Calculated properties

When S on N's site in β-Si3N4 [P63/m] (charge -2, spin 1/2, on the N site with 3 Si at a mean 1.74 Å, about C1 symmetry, nucleus: Si with 3 N at 1.80 to 1.87 Å, 1 S at 2.22 Å and 1 Si at 2.44 Å, 2.87 Å from the atom with the most spin) is calculated with r2SCAN on HSE06 geometries (remark: this charge is never the stable one), the spin-up minus spin-down electron count in the atom's Voronoi cell is 0.122 electrons.
When La_Ti in the TiN(001)–m-HfO2(010)–TiN(001) capacitor stack (1.0 Å from the outermost atomic plane of the electrode at interface 1, coordinated by 5 N and 1 O, 9.4×10¹³ cm⁻²) is calculated with GGA-PBEsol (remark: one site in one model; includes a wider rearrangement of the stack; only its sign was checked against measurements), the change in electron barrier height, ΔΦ_B,n (positive = higher EWF) is -0.10 eV.
When the [Ce(C2H5NO2)(OH)(H2O)5]3+ cation in aqueous media (dodecahedral, singlet, ligand bound by 2 carboxyl O, protonated at amine N; ligand, in any protonation state: glycinate) is calculated with B3LYP-D4/C-PCM with 12 explicit outer waters, the average Ce–O bond distance for coordinated carboxy groups is 2.569 Å, the average Ce–OH bond length is 2.041 Å, the d_avg(Ce–OH₂) is 2.476 Å, the number of H-bonds donated to outer-shell waters is 14 and the number of HOH···solute hydrogen bonds from the outer waters is 4.
We ran r2SCAN+rVV10 on MoOF4 adsorbed on amorphous MoO3 with 4.1 OH/nm² (model of the native oxide on Mo) (1.46 nm² surface unit cell) (remark: not checked against measurements; one patch of a glass that a learned potential made) and found that its energy change on adsorption of the intact molecule (negative if bound) is -1.07 eV.
When originally bare MgO(100) in which 0.7 O per nm² were replaced by 2 F apiece (surface unit cell of 1.41 nm²) is calculated with HSE06//r2SCAN+rVV10, the vacuum potential energy step change from the unmodified surface, relative to the deep-slab potential is 0.43 eV.
When Cl transfer from adsorbed MoOCl2 to the Mo/Si-terminated tetragonal MoSi2(110) surface to give MoOCl* and Cl* is calculated with harmonic transition-state theory on RPBE//rev-vdW-DF2 (remark: the saddle has no imaginary mode on a rigid slab), the log10 of the forward rate constant in s⁻¹ at 200 °C is 13.0, the log10 of the forward rate constant in s⁻¹ at 300 °C is 13.1, the log10 of the forward rate constant in s⁻¹ at 400 °C is 13.1 and the lg(k_rev/s⁻¹) at 300 °C, site-normalised, unit coverages is 9.9.
We ran rev-vdW-DF2 on the reaction Mo(C6H6)(CO)3* → Mo(cyclo[CCHCHCHCHCH])(CO)3* + H* on Mo(110) (remark: this method missed its lab check; it probably has a faster way to split) and found that its activation energy from the adsorbed reactant is 1.15 eV and its transition-state energy relative to the gas-phase reactant is -4.17 eV.
When the reaction Hf(acac)2* + F* + Sn(acac)2(g) → Hf(acac)3* + SnF(acac)(g) at the added Hf atom (originally bonded to 6 F) on HfF4(100) with one added HfF4 unit (1.52 nm² cell) is calculated with r2SCAN+rVV10 (remark: not checked against measurements; a state may be metastable; crowded by its periodic images), the reaction energy of ligand uptake is -0.54 eV.